First-principles data

Hf-doped wurtzite Al$_{0.75}$Sc$_{0.25}$N with Hf on 6.25% of cation sites and charge-compensating vacancies on 2.08% of cation sites, stress-free, one quasi-random Al32Sc12Hf3N48 cell; r2SCAN+rVV10; mean q$_{B}$(Al): 2.50 e; mean q$_{B}$(Sc): 1.89 e; mean q$_{B}$(Hf): 2.36 e; mean q$_{B}$(N): -2.28 e
rock salt AlN with Lu on 33.3% of the cation sites, stress-free, one quasi-random Al32Lu16N48 cell; r2SCAN+rVV10; mean q$_{B}$(Al): 2.51 e; mean q$_{B}$(Lu): 1.95 e; mean q$_{B}$(N): -2.32 e